{"formula": "bismuth(III) sulfide", "sg": "R-3m, rhombohedral", "case": "2D form, 3 layers thick", "xc": "PET-OMat-S+D3(BJ) (machine-learned potential)", "cleavage energy Ecl [J/m2]": 0.3}